DFT results

VN (Fm-3m, no. 225), in shear on (001) along [110], other stresses relaxed
functional: r²SCAN
remark: in r2SCAN the structure is unstable, or nearly so, even before it's strained; run without spin, though a magnetic state lies lower at the highest stress
volume change (at 21% shear strain): 0.0 %
volume change (at 24.5% shear strain): 0.0 %
volume change (at 28% shear strain): 0.1 %
volume change (at 31.5% shear strain): 0.3 %
volume change (at 35% shear strain): 0.7 %
volume change (at 38.5% shear strain): 1.5 %

Cu (Fm-3m, no. 225), ordered alloy with Ag on 1 of 16 Cu sites, neutral Cu15Ag cell of symmetry Im-3m, in tension along [110], other stresses relaxed
functional: r²SCAN
volume change (at 1% tensile strain): 0.3 %
volume change (at 2.5% tensile strain): 0.7 %
volume change (at 5% tensile strain): 1.2 %
volume change (at 6.2% tensile strain): 1.3 %
volume change (at 7.5% tensile strain): 1.4 %
volume change (at 8.1% tensile strain): 1.5 %

Mo (Im-3m), ordered alloy with Pb on 1 of 16 Mo sites, neutral Mo15Pb cell of symmetry Pm-3m, in tension along [100], other stresses relaxed
functional: r²SCAN
volume change (at 1% tensile strain): 0.4 %
volume change (at 2.5% tensile strain): 1.0 %
volume change (at 5% tensile strain): 2.0 %
volume change (at 7.5% tensile strain): 2.9 %
volume change (at 10% tensile strain): 3.6 %
volume change (at 12.5% tensile strain): 4.1 %

AlAs (F-43m, no. 216), under a constant hydrostatic tension of 2 GPa, in shear on (111) along [11-2], other stresses relaxed, stress and strain counted from the hydrostatic state
functional: r²SCAN
volume change (at 1.4% shear strain): 0.0 %
volume change (at 3.5% shear strain): 0.0 %
volume change (at 7% shear strain): -0.1 %
volume change (at 10.5% shear strain): -0.3 %
volume change (at 14% shear strain): -0.6 %
volume change (at 17.5% shear strain): -1.0 %